1. Pt4Cu3AgAs8 (P-3m1): MACE-MPA-0 (machine-learned potential) lowest optical-branch frequency at the BZ center (negative for an imaginary mode) 36.39 1/cm
2. YFeB (#129): PBEsol lowest optical-branch frequency at the BZ center (negative for an imaginary mode) 106.8 1/cm
3. Ir2CdGa (#225): PBEsol lowest optical-branch frequency at the BZ center (negative for an imaginary mode) 123.1 1/cm
4. Ba2ZrPdO6 (Fm-3m): MACE-MPA-0 (machine-learned potential) lowest optical-branch frequency at the BZ center (negative for an imaginary mode) 92.77 1/cm
5. Sc5AsS4 (#71): PBEsol lowest optical-branch frequency at the BZ center (negative for an imaginary mode) 95.71 1/cm
6. Ga5AlN2Sb4 (#5): PET-MAD-S 1.6 (machine-learned potential) lowest optical-branch frequency at the BZ center (negative for an imaginary mode) 56.44 1/cm
7. Li2CdSiSe3Te (#8): MACE-MPA-0 (machine-learned potential) lowest optical-branch frequency at the BZ center (negative for an imaginary mode) 45.37 1/cm
8. Ba3Mg2Cu2As4 (#164): SevenNet-l3i5 (machine-learned potential) lowest optical-branch frequency at the BZ center (negative for an imaginary mode) 40.30 1/cm
9. Sr2In (P-62m): HSE06 lowest optical-branch frequency at the BZ center (negative for an imaginary mode) 39.10 1/cm
10. Ga4AlP3As2 (Imm2): PBEsol lowest optical-branch frequency at the BZ center (negative for an imaginary mode) 66.17 1/cm
11. Cd3P2O8 (#2): MACE-MPA-0 (machine-learned potential) lowest optical-branch frequency at the BZ center (negative for an imaginary mode) -26.42 1/cm
12. C10H10Cl4N2Pt (#12), at 3 GPa: MACE-MPA-0+D3(BJ) (machine-learned potential) lowest optical-branch frequency at the BZ center (negative for an imaginary mode) 61.61 1/cm
13. LiCd2InTe4 (I-42m): PET-OMAD-S (machine-learned potential) lowest optical-branch frequency at the BZ center (negative for an imaginary mode) 38.37 1/cm
14. IrNiCu3Al5 (Cm): PET-OMat-S (machine-learned potential) lowest optical-branch frequency at the BZ center (negative for an imaginary mode) 94.53 1/cm
15. MgBeHg2Te4 (P3m1): PBEsol lowest optical-branch frequency at the BZ center (negative for an imaginary mode) 18.05 1/cm
16. MnRu2PtNi4 (#123): PBEsol lowest optical-branch frequency at the BZ center (negative for an imaginary mode) 114.8 1/cm